Computed values

indium-doped P6₃mc GaN with 1.39% substitution on the gallium sublattice (6.1×10²⁰ dopant atoms/cm³) (periodic array of neutral dopants, at the undoped r2SCAN lattice, no spin-orbit coupling) was studied in TASK on r2SCAN geometries (remark: not checked against measurements), where its band velocity relative to the undoped band's (corrected for the array's band folding, conduction band, at the level that one electron per dopant would reach) equals 0.99, its spectral weight kept by the unfolded band (conduction band, at the level that one electron per dopant would reach) equals 99 %, its share of the band on In (conduction band, at the level that one electron per dopant would reach) equals 1.4 % and its share of the band on the replaced atom before doping (conduction band, at the level that one electron per dopant would reach) equals 0.5 %.

Titanium replacing hafnium adjacent to an oxygen monovacancy (Ti_Hf–V_O) in HfO2 (hafnium oxide) (Pca21) (charge -1, spin 1/2, on the O site with 4 Hf at a mean 2.18 Å, about C1 symmetry, nucleus: Ti with 6 O at 1.99 to 2.56 Å, part of the defect and with the most spin) was studied in DD-PBE0 on HSE06 geometries (remark: the electron may be partly the host's own), where its net spin on the atom (in its Voronoi cell) equals 0.909 electrons.

Within r2SCAN+rVV10, the etch step *OH + *OH → *O + H2O(g) (H2O forming from OH and a neighbouring OH; once the site has reacted with 2 HBr) on pristine NiO(100) surface (1.38 nm² cell) (remark: no Hubbard U) is found to have a O-H distance at the transition state (a bond that the reaction forms) of 1.00 Å, a O-H distance at the transition state (a bond that the reaction breaks) of 1.74 Å, a O-Ni distance at the transition state (a bond that the reaction breaks, shortest of 3) of 2.09 Å, a O-Ni distance at the transition state (a bond that the reaction breaks, longest of 3) of 2.99 Å and a lower bound on the transition state's imaginary frequency of 189 cm-1.

interstitial H near Si3N4-covered polar faces of GaN (2.5 Å into the GaN from interface 2, the N face, (000-1), of GaN against Si3N4, bonded to 1 N at charge +1, bonded to 2 Ga at charge -1) was studied in DFT-HSE06 (remark: one site in one model), where its net spin moment (charge state +1) equals 0.00 μB, its length of the H atom's shortest bond, to N (charge state +1) equals 1.017 Å and its intrinsic atomic orbital (IAO) charge of the H atom (charge state +1) equals 0.27 e.

An O atom (bonded to 2 In and 2 Zn; 3.96 Å from the defect) at an O vacancy with one H 2.1 Å away (charge -1; as H on metal; the missing O was bonded to 2 Ga and 1 Zn; the metals nearest to the vacant site are Ga at 1.4 Å, Ga at 1.4 Å, Zn at 2.1 Å, In at 3.1 Å and Zn at 3.1 Å) in amorphous 1:1:2 indium-gallium-zinc oxide was studied in LAK on r2SCAN geometries (remark: such values missed their lab check; a learned potential made the glass; metals trap two of the electrons, and in HSE06 such forms are almost never as stable as charge +1), where its quadrupole coupling C_Q of ¹⁷O equals -1.91 MHz.

Within HISS, N vacancy close to the Si(001)/Si2N2O interface (2.4 Å into the amorphous Si2N2O from interface 1, at a site bonded to 3 Si) (remark: one site in one model; a metastable level in HSE06; the same calculation in HSE06 missed its lab check) is found to have a transition level above valence band of Si (0/-1) of 1.08 eV.

Gadolinium replacing carbon (Gd_C) in 4H-silicon carbide (4H polytype, quasi-cubic (k) C site, charge +2, 1 unpaired electron, Gd relaxed off the site) was studied in r2SCAN + T-matrix (remark: not checked against measurements; the defect's scattering is probably a little low; a charged defect's resonance can depend on the cell's size; leaves out scattering by the defect's spin or reorientation), where its lowest resonant phonon-scattering frequency (sharp or broad, from the scattering phase shifts) equals 1.6 THz.

Within DFT-r2SCAN, a Ga atom (with a share of the trapped electrons; neighbours O at 1.84, 1.94 and 1.95 Å; nearest metal Ga at 2.56 Å; 1.67 Å from the defect) at an O vacancy (charge 0; the missing O was bonded to 2 In and 2 Ga; nearest metals Ga at 1.5 Å, Ga at 1.7 Å, In at 2.5 Å, In at 2.7 Å and In at 3.6 Å) in amorphous ternary oxide containing indium and gallium in a mole ratio of 3 to 1 (remark: not checked against measurements; a learned potential made the glass; with the core hole its sign may differ) is found to have an initial-state Ga 1s binding-energy shift (relative to its element's mean in the defect-free film) of -0.04 eV and an initial-state Ga 1s binding-energy shift (relative to the same atom without the defect) of 0.00 eV.